{"formula": "amorphous SiO2 surface bearing 4.1 OH groups per nm²", "case": "reaction O-H* + Ru(EtCp)2 → O-Ru(EtCp)* + EtCpH (Ru(EtCp)2 = bis(ethylcyclopentadienyl)ruthenium) at a full inhibitor layer of butyltrihydroxysilane (bound by Si(nBu)(OH)3 + H* → SiC4H11O2* + H2O; 2.8 per nm²), less one molecule per cell,, 1.45 nm² cell", "xc": "r2SCAN+rVV10", "remark": "an unconfirmed saddle; one patch of a glass that a learned potential made; the slab has a lower form", "TS bond length of the reacting H–C pair [Å]": 1.41, "TS bond length of the reacting Ru–O pair [Å]": 2.29, "TS bond length of the reacting O–H pair [Å]": 1.22, "r_TS(Ru–C), shortest of 5 reacting contacts [Å]": 2.19, "r_TS(Ru–C), longest of 5 reacting contacts [Å]": 2.96}